hexagonal NiSe
functional: DFT-LDA
average DOS within approximately ±0.2 eV of the Fermi level: 0.570 states/eV per atom
average v<sub>F</sub>: 4.429 10⁵ m/s

In<sub>4</sub>BAs<sub>4</sub>Sb in R3m
functional: DFT (PBEsol)
average DOS within approximately ±0.2 eV of the Fermi level: 0.100 states/eV per atom